crystal, space group, case, theory, result
KAgHfTe2Se, P21/m, Nb on Hf's site, r2SCAN+rVV10 with HSE06 band edges, trap level E_t − E_v (0/-) 0.54 eV; trap depth E_c − E_t (0/-) 0.08 eV
La2HfO5, Pnma, "(101) surface plane, terminated by a half layer of O over Hf, from the bulk band edges", r²SCAN, valence band maximum below the vacuum level 5.90 eV